Calculated properties

CeMnAsO [P4/nmm], (101) surface, ending in Ce over MnO; DFT (r2SCAN); ionisation energy of the slab (vacuum level minus highest occupied level) 2.13 eV; mean tensile surface stress (τ11 + τ22)/2 0.2 N/m
alpha-quartz germanium(IV) oxide, H interstitial adjacent to a Si-for-Ge substitution (H_i–Si_Ge); hybrid DFT (HSE06); complex binding energy for Fermi level at the host's own trapped hole's level (positive if bound) -0.05 eV; complex binding energy for Fermi level in the middle of the gap (positive if bound) -0.05 eV; complex binding energy for neutral defects (positive if bound) -0.04 eV
BaSbSe2F [P-1], (001)-oriented surface, top layer Se, then Sb2Se, from the bulk band edges; r²SCAN+rVV10; VBM depth below vacuum 5.72 eV
Heusler GaNi2Sc, (111)-oriented surface, top layer half a plane of Sc, then Ni; DFT (r2SCAN); specific surface energy 1.84 J/m2
CsTeSe3 [P2_1/c], O-for-Se substitution (O_Se), site 4e at 0.12 0.6 0.47; r²SCAN+rVV10 with HSE06 band edges (remark: further charges may be stable); (0/2-) defect level above the top of the valence band 0.73 eV; (0/2-) defect level below the bottom of the conduction band 0.57 eV
CeKSiS4 [P2_1/m], (010)-oriented surface, top layer half a plane of S, then KCeSiS2, from the bulk band edges; r²SCAN+rVV10; E_vac − E_CBM 4.01 eV
GaBa3Sb3 [Pnma], (110)-oriented surface, top layer Ba, then Sb, Ba (out of BaSb), Sb (out of BaSb), Ga, Ba, Sb, Ba, Sb, Ba, Sb and Ga; r²SCAN+rVV10; specific surface energy 0.58 J/m2
boron monoselenide (BSe) [P-3m1]; r²SCAN+rVV10; energy above the convex hull 15 meV per atom; E_coh per atom 4.72 eV atom⁻¹; density 4.53 g cm⁻³